- H$_4$Hg$_2$N$_2$BrCl (Pmm2, no. 25), biaxial ε$_∥$ = +2.4%, (001) plane: r2SCAN meta-GGA electron effective mass 0.50 m_e